{"formula": "aqueous cleavage of the Al-F bond of [AlF(H2O)4-F]⁺ by F⁻", "case": "3 additional explicit water molecules, 1 M etchant, pathway in which the metal first binds the incoming group", "xc": "LC-ωPBE-D3(BJ)/SMD//B3LYP-D4", "remark": "this method missed its lab check; ωB97M-V's barriers on metals are below measured ones", "Δ‡G at 25 °C (greatest increase from the reactants or any preceding local minimum) [kJ/mol]": 60.9, "log10 of the reaction rate per bond in 1/s from the Eyring equation at 25 °C with 1 M etchant": 2.1}
{"formula": "aqueous cleavage of the Si-O bond of Si(CH3)-O at a corner of the cage Si4O6, whose other corners bear H (a cluster model of a low-k organosilicate) by OH⁻", "case": "3 extra explicit H2O, [etchant] = 1 M, associative pathway", "xc": "PBE0-D3(BJ)/SMD//B3LYP-D4", "remark": "this method missed its lab check", "Δ‡G at 25 °C (greatest increase from the reactants or any preceding local minimum) [kJ/mol]": 55.3, "log10 of the reaction rate per bond in 1/s from the Eyring equation at 25 °C with 1 M etchant": 3.1}
{"formula": "aqueous cleavage of the Si-Si bond of SiH3-SiH3 (a cluster model of silicon) by HF with HCl", "case": "3 additional explicit water molecules, 1 M preassociated etchant, direct pathway without adduct formation", "xc": "r²SCAN-D4/SMD//B3LYP-D4", "remark": "this method missed its lab check", "Δ‡G at 25 °C (greatest increase from the reactants or any preceding local minimum) [kJ/mol]": 114.3, "per-bond log10 TST rate (rate in s⁻¹) for 1 M preassociated etchant at T = 25 °C": -7.2}
{"formula": "Ge–Si bond cleavage in Ge(SiH3)(OH)2-SiH3 (a cluster model of SiGe) by aqueous F⁻ in the presence of NH4⁺", "case": "reactants plus 3 explicit H2O, preformed etchant complex conc. 1 M, associative mechanism", "xc": "PBE0-D3(BJ)/SMD//B3LYP-D4", "remark": "this method missed its lab check; ωB97M-V's barriers for Ge and SiGe are far above those from measured etch rates", "Δ‡G at 25 °C (greatest increase from the reactants or any preceding local minimum) [kJ/mol]": 130.4, "per-bond log10 TST rate (rate in s⁻¹) for 1 M preassociated etchant at T = 25 °C": -10.1}